Simulation summary

LaCuSi (space group P63/mmc) | DFT (r2SCAN) | plasma frequency: 2.35 eV | rms Fermi velocity: 4.01 ×10⁵ m/s | resistivity times mean free path: 39.8 ×10⁻¹⁶ Ω m² | lowest plasma frequency: 1.28 eV | highest plasma frequency: 2.74 eV | resistivity times mean free path along best axis: 31.3 ×10⁻¹⁶ Ω m²